Computed values

## 5-layer stack of MoS2 in AbA CaC BcB CbC BcB stacking, registry given bottom first, anions in caps
optB86b-vdW results
remark: not checked against measurements
E_v vs. top-surface vacuum level: -5.472 eV
CBM vs. vacuum (top surface): -4.524 eV

## antiparallel bilayer of MoSe2 in AbA BaB stacking, registry given bottom first, anions in caps
rev-vdW-DF2 results
remark: not checked against measurements
E_v vs. top-surface vacuum level: -5.366 eV
CBM vs. vacuum (top surface): -4.198 eV

## AbA-BcB-CbC-AcA-stacked 4-layer WSe₂, registry given bottom first, anions in caps
HSE06 on r2SCAN+rVV10 geometries results
remark: not checked against measurements
energy of the valence band top at the Gamma point measured from the vacuum level above: -5.225 eV
projected weight of the highest-energy valence band state on layer 1 from the bottom: 9 %
projected weight of the highest-energy valence band state on layer 2 from the bottom: 41 %
projected weight of the highest-energy valence band state on layer 3 from the bottom: 41 %
projected weight of the highest-energy valence band state on layer 4 from the bottom: 9 %
E_CBM(0.53 Γ→K) − E_vac (top side): -3.552 eV

## a parallel bilayer of InSe in AbbA BccB stacking, at -2% biaxial strain, sites lettered from the bottom, anions in capitals
rev-vdW-DF2 with spin-orbit coupling results
remark: not checked against measurements
valence band edge vs. the vacuum level above the top surface (at 0.19 of the way along Γ→K): -5.914 eV
projected weight of the highest-energy valence band state on layer 1 from the bottom: 50 %
projected weight of the highest-energy valence band state on layer 2 from the bottom: 50 %
energy of the conduction band bottom at the zone centre with the top-side vacuum level set to zero: -4.677 eV
contribution of layer 1 from the bottom to the conduction band minimum: 49 %
contribution of layer 2 from the bottom to the conduction band minimum: 51 %

## 5-layer stack of BN in Ab Bc Ca Ac Ba stacking, registry given bottom first, anions in caps
optB86b-vdW results
remark: not checked against measurements
E_v vs. top-surface vacuum level: -5.862 eV
CBM vs. vacuum (top surface): -1.903 eV

## stack of α-In2Se3 (fourfold side up), α-In2Se3 (fourfold side down) and α-In2Se3 (fourfold side down) (bottom to top) in AcBbA CbBaC AbBcA stacking, registry given bottom first, anions in caps
LDA results
remark: not checked against measurements; rough, as the gap is nearly or fully closed
E_v vs. top-surface vacuum level: -6.482 eV
CBM vs. vacuum (top surface): -6.561 eV

## AbA BcB CaC AbA BcB CaC AbA BcB-stacked 8-layer WS₂, registry given bottom first, anions in caps
optB86b-vdW results
remark: not checked against measurements
E_v vs. top-surface vacuum level: -5.417 eV
CBM vs. vacuum (top surface): -4.523 eV

## bilayer of MoSSe (S-Mo-Se from the bottom) in AbA BaB stacking, registry given bottom first, anions in caps
LDA results
remark: not checked against measurements
E_v vs. top-surface vacuum level: -4.751 eV
CBM vs. vacuum (top surface): -3.861 eV

## AbbA CbA-stacked antiparallel heterobilayer of SnSe₂ on GaSe, stacking listed bottom to top, anions in uppercase, layers strained to a common in-plane lattice constant
rev-vdW-DF2 with spin-orbit coupling results
remark: not checked against measurements
valence band edge vs. the vacuum level above the top surface (at 0.21 of the way along Γ→K): -5.859 eV
projected weight of the highest-energy valence band state on layer 1 from the bottom: 76 %
projected weight of the highest-energy valence band state on layer 2 from the bottom: 24 %
M-point conduction-band minimum (CBM) measured from the upper-surface vacuum level: -5.399 eV
contribution of layer 1 from the bottom to the conduction band minimum: 6 %
contribution of layer 2 from the bottom to the conduction band minimum: 94 %

## an α-In2Se3-type monolayer of In2S3, at +4% biaxial strain, relaxed from a polar start, fourfold metal below and sixfold above
LDA results
remark: not checked against measurements
E_v vs. top-surface vacuum level: -7.250 eV
CBM vs. vacuum (top surface): -6.372 eV

## an antiparallel bilayer of CdBr2 on InSe in AbbA CbA stacking, sites lettered from the bottom, anions in capitals, strained to a common lattice
LDA results
remark: not checked against measurements
E_v vs. top-surface vacuum level: -6.047 eV
CBM vs. vacuum (top surface): -4.468 eV